CeFe2Ge2 (I4/mmm): calculated and measured properties

### Lattice constant a
| source | value | notes |
|---|---|---|
| DFT-PBEsol | 4.036 Å | calculated |
| measured | 4.07 Å | CeAl2Ga2 type |

### Band gap
| source | value | notes |
|---|---|---|
| DFT-PBEsol | 0.00 eV | calculated |
| DFT-r2SCAN | 0.00 eV | calculated |
| SCAN+rVV10 | 0.00 eV | calculated |
| DFT (LDA) | 0.00 eV | calculated |
| DFT-HSE06 | 0.00 eV | calculated |
| measured | 0 eV | ThCr2Si2 type, a metal, no gap |